BaIn₂P₂ (P6₃/mmc, hexagonal) by r²SCAN+rVV10 → ΔHf -0.8 eV/atom
Ca₂PdGa₃ (Cm, monoclinic) by r2SCAN → mean atomic volume 21 A^3/atom
Ba2VO4 (P21/c) by r²SCAN+U → ΔHf -3.0 eV/atom
Hg₂ZnS₃ (Cmc2₁, orthorhombic) by r²SCAN+rVV10 → ρ 6.70 g/cm^3, energy relative to competing phases 32 meV/atom, cohesive energy of the solid 2.52 eV/atom